Calculated properties

Crystal, Symmetry, Theory, Remark, Energy of formation [eV per atom]
AlGa3Sb5Tl, "R3m, no. 160", SCAN, doubtful: it includes the strain energy of another functional's geometry, -0.10
Pb2TiSnO6, Fm-3m, MACE-MPA-0 (machine-learned potential), -, -1.98
La2Li2O10Si3, "I4/mmm, no. 139", DFT (r2SCAN), -, -2.96
Cl2CuK, "P4/mmm, no. 123", DFT-PBE, -, -0.92
CrN2Zr, "P4/mmm, no. 123", revTPSS, doubtful: it includes the strain energy of another functional's geometry, -1.11
Ag2CoMn3O8, R3m, PBE+U, -, -1.42
AuCl3Li2, "P-3m1, no. 164", PET-OMAD-S (machine-learned potential), -, -1.12
ordered W0.5Mo0.5S2, "P-3m1, no. 164", rev-vdW-DF2, -, -1.00